Crystal & Space group & System & Functional & Remark & Result & experiment \\
\hline
SrCa$_2$Cu$_9$ (100) & C2/m, No. 12 & slab thickness = 8.4 Å & HISS & doubtful: the k-mesh, or the interpolation on it, may be too coarse & density of states within about 0.2 eV of the Fermi level 0.279 states/eV per atom & - \\
La$_3$FeC$_3$ (001) & Cmcm, No. 63 & slab thickness = 5.4 Å & PBEsol & - & surface energy 0.9 J/m2 & - \\
K$_2$NiBr$_5$ & P4/mmm, No. 123 & $\mathrm{Se_{Br}}$ center (5-fold site), 1-in-20 replacement & PBEsol & - & density of states within about 0.4 eV of the Fermi level 0.305 states/eV per atom; spin polarisation near the Fermi level -8.98 %; largest spin moment on one atom 0.409 μB & - \\
ScZrZn$_2$ (110) & Fm$\bar{3}$m, No. 225 & slab thickness = 11.6 Å & HSE06 & - & calculated band gap 0.0 eV & - \\
infinite-layer CaCuO$_2$ & - & $\mathrm{Li_{i}}$ (q = 0) center, supercell of 32 atoms & r²SCAN & - & density of states within about 0.4 eV of the Fermi level 0.157 states/eV per atom & - \\
ordered Mg$_{0.8}$Zn$_{0.2}$In (101) & P4/mmm, No. 123 & slab thickness = 12.6 Å & LDA & doubtful: it includes the strain energy of another functional's geometry & surface energy 0.8 J/m2 & - \\
N2H3I3 & P21/m & Ge substituting for N (4-fold site), 1 in 8 & rVV10 & doubtful: the moment doesn't fit the electron count, so bands are partly filled on this k-mesh & net spin moment of the cell 0.556 μB; largest spin moment on one atom 0.129 μB & - \\
TaSiP (100) & P4/nmm, No. 129 & slab thickness = 10.2 Å & PBEsol & - & work function 4.6 eV & - \\
Co$_2$Ni$_2$Cu$_3$ & Cm, No. 8 & - & PBEsol+DMFT & - & largest lasting moment of a d shell in the paramagnet 0.790 μB; largest instantaneous moment of a d shell 1.606 μB; mass enhancement of the quasiparticles 2.129 & - \\
HfAuCuIn & F-43m & (110) surface, 6.9 Å film & r²SCAN & - & mean distance to the nearest neighbour 2.775 Å; distance between the film's outermost nuclei 5.226 Å; shortest distance between two atoms 2.709 Å & - \\
Ta$_5$Mo$_2$ & I4/mmm, No. 139 & - & r²SCAN & - & volume 17 Å³/atom & - \\
FeZn$_2$ (001) & I4$_1$/amd, No. 141 & slab thickness = 21.8 Å & HSEsol & doubtful & work function 4.4 eV & - \\
Ti$_2$TaSi$_4$Ge$_2$ & C2, No. 5 & - & WC & doubtful: it includes the strain energy of another functional's geometry & formation energy -0.5 eV/atom & - \\
Pt$_2$Ni$_3$GeSi$_3$ & Amm2, No. 38 & - & r²SCAN & - & density of states within about 0.4 eV of the Fermi level 0.363 states/eV per atom & - \\
stannite Cu2HgGeS4 & I-42m & B substituting for Ge, 1 in 4 & HSE06 & - & calculated widest gap near the Fermi level 1.306 eV; calculated gap between filled and empty levels 0.000 eV & undoped Cu2HgGeS4 (high-temperature orthorhombic, Pmn21): band gap = 1.6 eV \\
HfNb$_4$N$_5$ (100) & I4/m, No. 87 & slab thickness = 3.5 Å & r2SCAN+SOC & - & density of states within about 0.2 eV of the Fermi level 0.318 states/eV per atom & - \\
Pt2CuAl & I4/mmm & (100) surface, 6.0 Å film & r2SCAN+SOC & - & work function 5.0 eV & - \\
ordered Al$_{0.125}$In$_{0.125}$Ga$_{0.75}$Te$_{0.5}$Se$_{0.5}$ & P1, No. 1 & - & r2SCAN+D3(BJ) & - & formation energy -0.5 eV/atom & - \\
SnC$_3$Si$_{12}$ & Fmm2, No. 42 & - & PET-MAD-S 1.6 (machine-learned potential) & - & shear modulus (Hill average) 69.53 GPa; Young's modulus (Hill average) 172.0 GPa; highest zone-centre vibration of the computed cell 702.4 cm⁻¹; Poisson's ratio (Hill average) 0.237; longitudinal speed of sound in a polycrystal 8.054 km/s; transverse speed of sound in a polycrystal 4.729 km/s & - \\
Ba$_5$Ag & P4/mmm, No. 123 & - & MACE-MPA-0 (machine-learned potential) & - & bulk modulus 12 GPa & - \\
YbPb (110) & P4/mmm, No. 123 & slab thickness = 7.5 Å & r2SCAN+SOC & - & calculated band gap 0.0 eV & - \\
Pd3CuIn2 & P4/mmm & (110) surface, 4.6 Å film & PET-MAD-S 1.6 (machine-learned potential) & - & surface energy 1.0 J/m2 & - \\
BaCa$_2$Mg$_9$ & R$\bar{3}$m, No. 166 & - & OFR2 & - & density of states within about 0.4 eV of the Fermi level 0.621 states/eV per atom & - \\
Ti2Cu3Al & Cmmm & (100) surface, 6.2 Å film & r²SCAN & - & magnetic moment 0.4 μB/atom & - \\